Simulation summary

- O_i in a supercell of m-HfO2(010) between Mo(110) electrode slabs, 9.4×10¹³ defects/cm² in monoclinic HfO2, 6.2 Å from the electrode's outermost atomic layer at interface 1: HSE (remark: one site in one model; the defect moves or rebonds away from this site) number of Bader electrons that the electrode gains from the defect -0.81, length of the O atom's shortest bond, to Hf 2.060 Å, Bader charge of the O atom -1.36 e
- tetragonal HfSiO4 [I4_1/amd], Mn on the Hf site, charge 0, spin 3/2, about C2v symmetry, nucleus: Hf with 8 O at 2.09 to 2.27 Å, 3.47 Å from the atom with the most spin, mean of 2 alike: HSE (remark: hardly checked against measurements for such a metal; the isotropic part lacks core polarization) isotropic ¹⁷⁷Hf hyperfine coupling a 2.42 MHz, axial ¹⁷⁷Hf hyperfine coupling b (A∥ = a + 2b) 0.21 MHz
- SiC [P63mc], Al on Si's site at the C core of the Frank partial of vacancy type, 4H polytype, Burgers vector 1/4[0001], line along ⟨11-20⟩, fault plane (0001), lowest core structure found, one defect per 12.3 Å of line: HSE06 on r²SCAN geometries (remark: the same calculation in r2SCAN missed its lab check in Si) binding energy to the dislocation (positive if they attract, charge -1) 0.84 eV
- anatase-type TiO2 with Ti-site co-doping by 1 In and 1 Ta per 16 formula units, stress-free orthorhombic cell (Pmm2), most stable ordering examined, axes of the anatase prototype with a ≤ b: DFT-LDA (remark: not checked against measurements) lattice constant a 3.756 Å, lattice constant b 3.765 Å, lattice constant c 9.639 Å, volume per formula unit 34.08 Å³
- H interstitial defect near the HfO2–GaN(0001) interface, depth 1.3 Å in amorphous HfO2 from interface 1 (Ga-polar (0001) GaN/a-HfO2), q = +1: bonded to 1 O, q = -1: bonded to 2 Hf: HSE (remark: one site in one model; the H stays a proton, with its electrons on the stack's own atoms; this method missed its lab check) isotropic Hf-177 hyperfine coupling of the atom with the most spin (charge state 0) 130.9 MHz
- antipolar orthorhombic (Pbca) ZrO2 with Zn on 3.12% of the cation sites and W on 3.12% of the cation sites, stress-free, one quasi-random Zr30ZnWO64 cell: r²SCAN+rVV10 volume per cation site 33.46 Å³
- AlN, Re on the Al site, charge +4, atom: N with 1 Re at 1.83 Å and 3 Al at 2.07 to 2.08 Å, 1.8 Å from the defect: PBEsol ΔSCF on r²SCAN geometries (remark: such values missed their lab check; less sure, as charge may have moved towards the hole) core-level N 1s binding-energy shift (relative to the perfect crystal) 3.74 eV
- trigonal Pd2Al3 [P-3m1], free-standing 1.2 nm diameter [2-1-10] nanowire, Al18Pd12 per period, 30 atoms in total: r²SCAN share of the bulk's bonds lost in the ideal cut (bonds of up to 3.08 Å) 20 %, share of undercoordinated atoms in the ideal cut 67 %
- ZnO, Ag on the Zn site paired with F on the O site, charge +1, spin 1/2, about Cs symmetry, nucleus: O with 4 Zn at 1.94 to 2.04 Å, 3.04 Å from the atom with the most spin: HSE isotropic ¹⁷O hyperfine coupling a -9.44 MHz, axial ¹⁷O hyperfine coupling b (A∥ = a + 2b) -2.31 MHz, quadrupole coupling eQVzz/h of ¹⁷O -0.38 MHz, field-gradient asymmetry η 0.42, net spin on the atom (in its Voronoi cell) 0.015 electrons, net s spin on the atom (in its PAW sphere) 0.001 electrons
- gaseous CrO2Cl2, name: dichlorodioxochromium: B2GP-PLYP-D3(BJ)//ωB97X-D3(BJ) (remark: not checked against measurements; the double hybrid and the other functionals disagree; spin-contaminated; this method's vertical and adiabatic electronic energies are in an impossible order, so at least one is poor) vertical electron affinity 1.69 eV, adiabatic electron affinity 1.48 eV
- Si, substitutional Sn atom paired with a F interstitial, total spin moment of 1 μB in the 0 charge state and 0 μB in the -1 charge state, with a metastable structure in the 0 charge state: HSE (remark: one charge is never the lowest (negative U)) mass-weighted displacement ΔQ between the charge states (0/-1) 1.56 amu^½ Å, largest displacement of an atom between the charge states (0/-1) 0.11 Å
- gas-phase ligand exchange between BBr3 and Al(C2H5)3 to form BBr2CH2CH3 and Al(C2H5)2Br: ωB97M-V//ωB97X-D3(BJ) (remark: not checked against measurements) reaction enthalpy at 298 K -139.7 kJ/mol, Gibbs energy of reaction at 100 °C and 1 bar -143.2 kJ/mol, Gibbs energy of reaction at 200 °C and 1 bar -144.3 kJ/mol, Gibbs energy of reaction at 300 °C and 1 bar -145.3 kJ/mol, Gibbs energy of reaction at 400 °C and 1 bar -146.2 kJ/mol